{"formula": "monoclinic ScIn4Cl7", "sg": "C2/m", "xc": "r2SCAN+rVV10 shifted to the HSE06 gap", "calculated onset above band gap [eV]": 0.11, "onset of direct absorption at 10 per μm [eV]": 3.69, "direct absorption at 589 nm [per μm]": 0.00, "efficiency of an ideal solar cell 0.5 μm thick by direct absorption [%]": 10.4}
{"formula": "rhombohedral Y3Pt2", "sg": "R-3", "xc": "r2SCAN", "permittivity at 633 nm (ε1)": -4.1, "permittivity at 633 nm (ε2)": 16}
{"formula": "Rb2GeOSe2", "sg": "P-1", "xc": "r2SCAN+rVV10 shifted to the HSE06 gap", "refractive index at 589 nm (at 34° from a)": 1.83, "refractive index at 589 nm (at 43° from c)": 1.91, "refractive index at 589 nm (at 35° from b)": 2.18}
{"formula": "monoclinic Ni3Nb(PO4)4", "sg": "Pm", "xc": "r2SCAN+U", "mean Bader basin volume (Ni) [Å³]": 8.9, "mean Bader basin volume (Nb) [Å³]": 9.3, "mean Bader basin volume (P) [Å³]": 2.8, "mean Bader basin volume (O) [Å³]": 14.2}